Simulation summary

crystal & case & method & Wiberg bond order from Nb to the ligand's carbonyl O & Nb–oxo Wiberg bond index & lowest Nb–OH Wiberg bond index & max. WBI(Nb–OH) & Nb–OH2 Wiberg bond index \\
\hline
aqueous [NbO(C5H7O2)(OH)2(H2O)] complex & distorted octahedral, singlet, ligand bound by 2 carbonyl O; ligand, in any protonation state: acetylacetonate & ωB97M-V/SMD//B3LYP-D4 with no outer waters & 0.45 & 1.84 & 0.81 & 0.83 & 0.16 \\